DFT results

C7H8S in P21 / r2SCAN+D3(BJ) / directionally averaged hole effective mass (harmonic mean): 5.193 m0
ordered GaP0.6As0.4 in C2 / rSCAN / directionally averaged hole effective mass (harmonic mean): 0.191 m0
PbBi2ZrO6 in R3 / r2SCAN / directionally averaged hole effective mass (harmonic mean): 0.916 m0
tetragonal CaTiO3 in I4/mcm, +1.5% [110] uniaxial strain / PBEsol (remark: doubtful) / directionally averaged hole effective mass (harmonic mean): 2.061 m0